We ran HSE06+SOC on the InₓGa₁₋ₓAs (x = 0.25)/InₓGa₁₋ₓAs (x = 0.4375) heterojunction, coherently strained to (001)-oriented GaAs and found that its band offset CBM(second layer) − CBM(first layer) is -0.116 eV, its band offset VBM(first layer) − VBM(second layer) is -0.0488 eV, its calculated band gap of the first layer is 0.950 eV and its calculated band gap of the second layer is 0.784 eV.
When the (0001) surface of skippenite (Bi₂TeSe₂) in R-3m is calculated with r²SCAN+D4, the ionization potential (IP) is 5.9 eV.
When the Ta(110)/TiN(110) (rock salt type) interface is calculated with r²SCAN+rVV10, the work of separation (WoS) is 3.98 J m-2, the Wad (capped at 2γ_metal) is 3.98 J m-2, the contact angle is 66.9 degrees and the separation between the metal and substrate slabs is 1.91 Å.
When P-4m2 InGaAs2(001) [zincblende (100)] on P43212 ZnP2(001) is calculated with r²SCAN+rVV10 with HSE06 band edges, the band offset VBM(film) − VBM(substrate) is 0.913 eV and the band offset CBM(film) − CBM(substrate) is -0.653 eV.
We ran r²SCAN+rVV10 on SnSb₂Te₄(0001) (R-3m) with a TmTl(110) (Pm-3m) overlayer (remark: this method failed a lab check: work of separation) and found that its work of interfacial separation is 1.63 J m-2.
We ran r²SCAN+rVV10 with HSE06 band edges on MoTe₂(0001) (P6₃/mmc) grown on BeSe(111)A (F-43m) and found that its band offset VBM(film) − VBM(substrate) is -0.259 eV and its band offset CBM(film) − CBM(substrate) is -2.39 eV.
When MoO₃(100) (Pnma) grown on LaCuO₂(01-12) (R-3m) is calculated with r²SCAN+rVV10 with HSE06 band edges, the band offset VBM(film) − VBM(substrate) is -2.30 eV and the band offset CBM(film) − CBM(substrate) is -2.92 eV.
When BaHfN₂(001) (P4/nmm) with a NaBr(100) (Fm-3m) overlayer is calculated with r²SCAN+rVV10, the work of interfacial separation is 0.627 J m-2, the minimum distance across the interface d_min is 2.83 Å and the interfacial dipole is 1.97 eV.